Calculated properties

crystal  symmetry  case  theory  remark  result  observed
CaCo2Ge2  I4/mmm  (101) face, 11.1 Å film  PBE  -  surface energy σ 1.5 J/m^2  -
Mg4CdZnO6  P2/m  neutral Mg vacancy (site 2 of 2), 24-atom cell, from the pure elements  PBEsol  -  defect formation enthalpy ΔHf 7.6 eV  -
Mg3Cd3SeTe5  Cm  -  PBEsol  -  average volume per atom 33 Å3/atom  -
C16 Zr2Fe  -  (101) face, 10.4 Å film  SevenNet-0 (machine-learned potential)  -  surface energy σ 1.7 J/m^2  -
MnP-type PtGe  -  (100) face, 11.5 Å film  r2SCAN+rVV10  doubtful: it includes the strain energy of another functional's geometry  surface energy σ 1.7 J/m^2  -
L21 Co2MnSi  -  (110) face, 3.9 Å film  PBEsol  -  E_vac − EF 4.7 eV  -
ordered Ba0.5Sr0.5Cl2  P4/mmm  (101) face, 12.3 Å film  PBE  -  E_vac − E_VBM 7.1 eV  -
ordered Sn0.5Ge0.5  Cm  Ge-site P (site 1 of 5), 1 in 15  BLYP  doubtful: it includes the strain energy of another functional's geometry  substitution energy E_sub 0.4 eV  -
BiSbSeTe2  P2/m  ultrathin sheet, 1 layer  PBEsol+D3(BJ)  -  E_vac − E_VBM 5.2 eV  -
CrTiHfN3  Imm2  (010) face, 8.6 Å film  PBEsol  -  average DOS within approximately ±0.2 eV of the Fermi level 0.318 states/eV per atom; spin polarization P close to the Fermi level -43.98 %; maximum atom-resolved spin moment 2.653 μB  -
TlSrI3  Cmcm  -  r²SCAN  -  density 5.101 g/cm³; mean NN distance 3.318 angstrom; lattice parameter along the a axis 4.745 angstrom; b 15.39 angstrom; length of lattice vector c 11.99 angstrom; average distance from Sr to its 6 nearest neighbors 3.286 angstrom  -
YSc2N3  P-3m1  -  PBEsol  -  average volume per atom 12 Å3/atom  -
Fe3Ni2  C2/m  neutral Fe vacancy (next to 8 Fe and 4 Ni), 30-atom cell  PBE  -  average DOS within approximately ±0.4 eV of the Fermi level 0.978 states/eV per atom; spin polarization P close to the Fermi level -44.35 %; net spin magnetic moment per cell 51.86 μB; maximum atom-resolved spin moment 2.715 μB  -
CuAu-I Ga0.5Al0.5As  -  As-site Se, 1 in 16  PBEsol  -  lattice parameter along the a axis 4.022 angstrom; length of lattice vector c 5.689 angstrom; mean distance between the dopant and its 4 nearest neighbours 2.552 angstrom; volume change per atom 0.860 %  -
CdInGaSe4  I-4  -  PBE  -  ΔHf -0.6 eV atom⁻¹  -
PdTe2  P-3m1  -  PBE  -  average DOS within approximately ±0.2 eV of the Fermi level 0.480 states/eV per atom  -
tr6-CaSi2  -  Si-site In (site 1 of 2), 1 in 16  r²SCAN  -  lattice parameter along the a axis 3.915 angstrom; length of lattice vector c 30.56 angstrom; mean distance between the dopant and its 3 nearest neighbours 2.541 angstrom; volume change per atom 3.092 %  -
Zn2SSe  Cm  neutral S vacancy (site 1 of 3), 36-atom cell, from the pure elements  PBE+rVV10L  doubtful: it includes the strain energy of another functional's geometry  defect formation enthalpy ΔHf 3.3 eV  -
GeYSbTe4  -  ultrathin sheet  rVV10  doubtful  E_vac − EF 3.8 eV  -
Bi2SSeTe  R3m  ultrathin sheet, 1 layer  PBE+D3  doubtful: it includes the strain energy of another functional's geometry  ΔHf -0.2 eV atom⁻¹  -
ordered AlP0.5As0.5  P3m1  (11-20) face, 7.9 Å film  PBE  -  CBM depth below vacuum 3.8 eV  -
AlN  -  neutral N vacancy, 48-atom cell  HSE06@PBE  -  theoretical largest gap near EF 3.178 eV; theoretical energy of the lowest unoccupied state relative to the highest occupied state 0.872 eV; net spin magnetic moment per cell 1 μB; maximum atom-resolved spin moment 0.109 μB  undoped AlN (P63mc): band gap = 5.9 eV
ordered Ta0.5Nb0.5N  Pmma  neutral Nb vacancy, 32-atom cell, from the pure elements  PET-OMat-S (machine-learned potential)  -  defect formation enthalpy ΔHf 1.1 eV  -
Li2TaNbO6  R3  -  revPBE  -  average volume per atom 11 Å3/atom  -
HfZr2TiO8  I-4  -  LDA  -  average volume per atom 11 Å3/atom  -
Ga2Al3Sb5  Imm2  (100) surface, 4.4 Å film  HSE06  -  CBM depth below vacuum 3.6 eV  -
LiCaMg2  P4/mmm  (110) face, 10.2 Å film  PBE  doubtful  average DOS within approximately ±0.2 eV of the Fermi level 0.817 states/eV per atom  -
HfWN2  P-6m2  (11-20) face, 7.4 Å film  PBEsol  -  average DOS within approximately ±0.2 eV of the Fermi level 0.558 states/eV per atom  -
Na2TaBiO6  P4/mmm  -  MACE-MPA-0 (machine-learned potential)  -  average volume per atom 14 Å3/atom  -
Ta2MoCo  Fm-3m  (110) surface, 4.4 Å film  PBEsol  -  mean NN distance 2.495 angstrom; separation of the film's two opposite outermost atomic planes 2.166 angstrom; shortest interatomic distance d_min 2.469 angstrom  -
GeSiN2O  Cm  -  PBEsol+D3(BJ)  -  average volume per atom 12 Å3/atom  -
Ti4GaAl3  Cmmm  neutral Al vacancy (next to 2 Al, 2 Ga and 8 Ti), 32-atom cell, from the pure elements  rSCAN  doubtful: it includes the strain energy of another functional's geometry  defect formation enthalpy ΔHf 2.7 eV  -